First-principles data

r2SCAN+U predicts that Cl6 I2 Rb3 U1 (No. 12) has an electrons per atom (filled shells, Rb 4p) of 6.0, a band centre from the valence band top (filled shells, Rb 4p) of -10.04 eV, an electrons per atom (filled shells, U 6d) of 2.4, an electrons per atom (filled shells, U 5f) of 2.6, a band centre from the valence band top (filled shells, U 5f) of -2.28 eV and an electrons per atom (filled shells, I 5p) of 5.7. DFT-r2SCAN predicts that In2 Rh4 Sc1 Zn1 (No. 123) has an electrons per atom (filled shells, Sc 3d) of 1.7, a band centre from the Fermi level (filled shells, Sc 3d) of -2.63 eV, an electrons per atom (filled shells, Rh 4d) of 8.5, a band centre from the Fermi level (filled shells, Rh 4d) of -2.34 eV, an electrons per atom (filled shells, Zn 3d) of 10 and a band centre from the Fermi level (filled shells, Zn 3d) of -7.05 eV. r2SCAN+U gives MgCo2V2O8 (Pm) an electrons per atom (filled shells, Co 3d) of 7.1, a band centre from the valence band top (filled shells, Co 3d) of -2.53 eV, an electrons per atom (filled shells, V 3d) of 2.9, a band centre from the valence band top (filled shells, V 3d) of -3.87 eV, an electrons per atom (filled shells, O 2p) of 5.0 and a band centre from the valence band top (filled shells, O 2p) of -3.14 eV. r2SCAN+U gives F2 Fe1 Na1 O6 P2 (No. 14) an electrons per atom (filled shells, Fe 3d) of 5.6, a band centre from the valence band top (filled shells, Fe 3d) of -5.68 eV, an electrons per atom (filled shells, P 3p) of 1.0, a band centre from the valence band top (filled shells, P 3p) of -5.08 eV, an electrons per atom (filled shells, O 2p) of 5.1 and a band centre from the valence band top (filled shells, O 2p) of -2.63 eV. DFT-r2SCAN gives Ga1 Nb2 Pd1 (No. 123) an electrons per atom (filled shells, Nb 4d) of 4.3, a band centre from the Fermi level (filled shells, Nb 4d) of -2.24 eV, an electrons per atom (filled shells, Pd 4d) of 9.1, a band centre from the Fermi level (filled shells, Pd 4d) of -3.75 eV, an electrons per atom (filled shells, Ga 4s) of 1.1 and a band centre from the Fermi level (filled shells, Ga 4s) of -7.25 eV. r2SCAN+U predicts that Ba2 Bi1 Co1 O5 (No. 36) has an electrons per atom (filled shells, Co 3d) of 6.9, a band centre from the valence band top (filled shells, Co 3d) of -4.56 eV, an electrons per atom (filled shells, O 2p) of 5.2 and a band centre from the valence band top (filled shells, O 2p) of -2.17 eV. DFT-r2SCAN predicts that MgHf (R-3m) has an electrons per atom (filled shells, Hf 5d) of 3.2 and a band centre from the Fermi level (filled shells, Hf 5d) of -1.57 eV. DFT-r2SCAN predicts that As2 Ba1 Ca1 O7 (No. 2) has an electrons per atom (filled shells, O 2p) of 5.1 and a band centre from the valence band top (filled shells, O 2p) of -1.82 eV.